Computed values

compound, symmetry, theory, result
Mg3CdZn4Se8 (magnesium cadmium zinc selenide), P3m1, PET-MAD-S 1.6 (machine-learned potential), modulus of rigidity (Hill average) 21.33 GPa; polycrystalline Young's modulus (Hill) 56.39 GPa; C11 82.28 GPa; C12 38.84 GPa; C13 33.76 GPa; C33 98.73 GPa
PdPt3S4, Fmmm, MACE-MPA-0 (machine-learned potential), modulus of rigidity (Hill average) 26.77 GPa; polycrystalline Young's modulus (Hill) 74.40 GPa; maximum phonon frequency at Γ (simulation cell) 391.8 cm⁻¹; ΔE_mix vs. P42/mmc PtS and P42/mmc PdS -11.09 meV per atom; Hill-averaged Poisson ratio 0.390; longitudinal wave velocity of the polycrystalline aggregate 4.084 km/s
Ag3AsCa3P2, P-6, PET-MAD-S 1.6 (machine-learned potential), modulus of rigidity (Hill average) 40.92 GPa; polycrystalline Young's modulus (Hill) 102.0 GPa; maximum phonon frequency at Γ (simulation cell) 250.5 cm⁻¹; ΔE_mix vs. P-62m CaAgAs and P-62m CaAgP 3.022 meV per atom; Hill-averaged Poisson ratio 0.246; longitudinal wave velocity of the polycrystalline aggregate 4.809 km/s
InAuS3, Cc, PET-MAD-S 1.6 (machine-learned potential), modulus of rigidity (Hill average) 16.07 GPa; polycrystalline Young's modulus (Hill) 39.50 GPa; Hill-averaged Poisson ratio 0.229; longitudinal wave velocity of the polycrystalline aggregate 2.856 km/s; polycrystalline transverse sound velocity 1.693 km/s; Debye temperature from elastic constants 193.1 K
BaO5PbS, Cm, SevenNet-l3i5 (machine-learned potential), modulus of rigidity (Hill average) 12.56 GPa; polycrystalline Young's modulus (Hill) 33.44 GPa; maximum phonon frequency at Γ (simulation cell) 1065 cm⁻¹; ΔE_mix vs. C2/m Pb2SO5 and C2/m Ba2SO5 -52.72 meV per atom; Hill-averaged Poisson ratio 0.331; longitudinal wave velocity of the polycrystalline aggregate 3.057 km/s
LaO7ScSi2, C2, MACE-MPA-0 (machine-learned potential), modulus of rigidity (Hill average) 57.02 GPa; polycrystalline Young's modulus (Hill) 149.6 GPa; Hill-averaged Poisson ratio 0.312
Ca2Pd3AuSi4, C222, PET-MAD-S 1.6 (machine-learned potential), modulus of rigidity (Hill average) 42.72 GPa; polycrystalline Young's modulus (Hill) 112.5 GPa; maximum phonon frequency at Γ (simulation cell) 389.8 cm⁻¹; ΔE_mix vs. I4/mmm CaPd2Si2 and I4/mmm CaAu2Si2 -7.694 meV per atom; Hill-averaged Poisson ratio 0.316; longitudinal wave velocity of the polycrystalline aggregate 4.889 km/s
intermetallic CoCu, P-6m2, MACE-MPA-0 (machine-learned potential), modulus of rigidity (Hill average) 59.21 GPa; polycrystalline Young's modulus (Hill) 158.4 GPa; C11 278.4 GPa; C12 175.1 GPa; C13 74.32 GPa; C33 273.1 GPa